Computed values

| formula | symmetry | case | observed | method | remark | result |
|---|---|---|---|---|---|---|
| zinc-blende GaAs | F-43m, #216 | arsenic-vacancy-assisted migration of arsenic-site selenium, +2 charge state | - | r2SCAN | The guest and the vacancy have formal charges of one sign, so they may repel, and be kept together only by the definition | migration barrier (in all three dimensions) 2.29 eV; top of the highest hop in which the guest moves 1.86 eV |
| B1 ScN | - | scandium-site hafnium | - | r2SCAN with HSE06 band edges | further charges may be stable; Its formation energy is below zero at every Fermi level, so either the crystal takes up this defect in bulk, or a competing phase that would limit it isn't listed | transition level above valence band (+1/0) 0.92 eV; transition level below conduction band (+1/0) 0.00 eV |
| GeSe1.25S0.75 | I-42d | random alloy | - | HSE06 | - | calculated band gap with spin-orbit coupling 2.62 eV; calculated least direct gap 3.00 eV; calculated gap bowing 0.67 eV |
| HfZr2NiIr2Ga3 | Amm2 | (131) surface, ending in NiGa over ZrGa2 and, on the other side, ending in 2 Ir over HfZr | - | r2SCAN | - | mean surface energy 1.77 J/m²; mean tensile surface stress averaged over directions 2.2 N/m |
| Na2MnP2O7 | P-1 | (100) surface, ending in O over MnO, from the bulk band edges | - | r2SCAN+U | - | ionization potential 4.89 eV |
| C6H3Ag2ClO4S | P21/c, #14 | - | - | r2SCAN+rVV10 | - | calculated layer band gap 2.13 eV; calculated layer least direct gap 2.14 eV |
| ZnHg2S3 | Cmc21, #36 | sulfur-site nitrogen, site 4a at 0 0.36 0.85 | - | r2SCAN with HSE06 band edges | - | unpaired electrons (charge +2) 1; unpaired electrons (charge +1) 0.00; unpaired electrons (charge -1) 0.00 |
| GaAg2BSe4 | I-4, #82 | gallium-site silicon, in the growth that favours it most | - | r2SCAN with HSE06 band edges | - | formation energy with Fermi level in mid gap 1.27 eV |
| Ag2SO3 | P21/c | Na on Ag's site, site 4e at 0.07 0.02 0.2, in the growth that favours it most | - | r2SCAN with HSE06 band edges | - | formation energy with Fermi level at valence band top (charge 0) 0.74 eV; formation energy with Fermi level at valence band top (charge -2) 6.62 eV |
| CsFe3Se2O6F6 | P-3m1, #164 | (10-12) surface plane, F termination above O | - | r2SCAN+U | - | surface energy 0.52 J/m2 |
| calcite-type VBO3 | R-3c | neutral B vacancy, B-rich | - | r2SCAN+U | - | formation energy 4.89 eV |
| NdHO | P4/nmm, #129 | (111) surface plane, H2O2 termination above 4 Nd, from the bulk band edges | - | HSE06 | 4f levels left out | electron affinity 1.57 eV |
| Ta3SiN4 | Pm-3m, #221 | (210) surface plane, Ta2N2 termination above TaSiN2 | - | r2SCAN | - | work function 3.89 eV |
| lacunar spinel Ta4GaSe8 | - | neutral vacancy on the tantalum sublattice, Ta-rich | - | r2SCAN | Another defect let the crystal relax to a form that is 6 meV per atom lower, so the crystal may be unstable, though in a metal so small a gain may come from the sampling of k-points | unrelaxed formation energy 1.92 eV |
| Ni4Sc3Ge4 | Immm, #71 | (001) surface plane, Sc termination above 2 Ni | - | r2SCAN | - | work function 3.26 eV |
| A-type Y2O3 | P-3m1 | Y vacancy, in the growth that favours it most | - | r2SCAN with HSE06 band edges | further charges may be stable | formation energy with Fermi level in mid gap 0.50 eV |
| Fe4CaO6 | Cmcm, #63 | (001) surface plane, a half-occupied layer of O termination above Fe, from the bulk band edges | - | r2SCAN+U | - | electron affinity 3.59 eV |
| In2AlAs3 | I-4m2 | (001) surface, ending in half a plane of In over As and Al, from the bulk band edges | - | r2SCAN+rVV10 | - | electron affinity 4.02 eV |
| CuAu-I ordered InGaAs2 | P-4m2 | Te on As's site next to interstitial H, an ordered alloy | - | HSE06 | the host may rearrange around Te_As–H_i(0) | net spin moment (charge 0) 0 μB |
| Tb2S3 | Pnma | interstitial H | - | HSE06 | 4f levels left out | transition level above valence band (+1/-1) 1.18 eV; transition level below conduction band (+1/-1) 0.14 eV |
| Bi6SeO12 | R-3, #148 | bismuth-site lead | - | r2SCAN with HSE06 band edges | - | zero phonon line (electron capture at charge 0) 2.14 eV; relaxation energy (electron capture at charge 0) 0.83 eV; mean phonon energy (electron capture at charge 0) 48 meV; lower bound on the Huang Rhys factor (electron capture at charge 0) 17.3; classical barrier to nonradiative capture (electron capture at charge 0) 0.52 eV; emission peak if radiative (electron capture at charge 0) 1.31 eV |
| B-Ta2O5 | - | vacancy on the tantalum sublattice, in the growth that favours it most | - | r2SCAN with HSE06 band edges | - | formation energy with Fermi level at valence band top (charge +1) 6.04 eV; formation energy with Fermi level at valence band top (charge 0) 6.96 eV; formation energy with Fermi level at valence band top (charge -1) 8.71 eV; formation energy with Fermi level at valence band top (charge -2) 10.91 eV; formation energy with Fermi level at valence band top (charge -4) 16.04 eV; formation energy with Fermi level at valence band top (charge -5) 17.84 eV |
| Cu3N | Pm-3m | (210) surface, ending in Cu2N over Cu | Cu3N (Pm-3m): work function = 5.06 eV | r2SCAN | - | work function 4.65 eV |
| TaMgLaSrO6 | Pc, #7 | vacancy on the oxygen sublattice, site 2a at 0.0 0.48 0.79, in the growth that favours it most | - | r2SCAN with HSE06 band edges | - | formation energy with Fermi level at valence band top (charge +2) -6.23 eV; formation energy with Fermi level at valence band top (charge +1) -2.69 eV; formation energy with Fermi level at valence band top (charge 0) 1.64 eV; formation energy with Fermi level at valence band top (charge -1) 6.74 eV; formation energy with Fermi level at valence band top (charge -2) 12.50 eV |